Simulation summary

| formula | case | theory | remark | IIR per cell (E ⊥ surface) [km/mol] |
|---|---|---|---|---|
| hydroxylated α-cristobalite SiO2(101) (single silanols, 4.9 OH/nm²) | band of the bend of OH bonded to Si (the lower in wavenumber of 2 such; 2 modes per cell) at the reacting site before the step Al-O-H* + HfCl4 → Al-O-HfCl3* + HCl (earlier: AlMe3 monomer binds at O-H and loses Me as CH4, then H2O replaces the grafted group's Me with OH, releasing CH4 (twice)), cell area 1.6 nm² | PBEsol | not checked against measurements; less sure, as it couples to atoms that were held | 27 |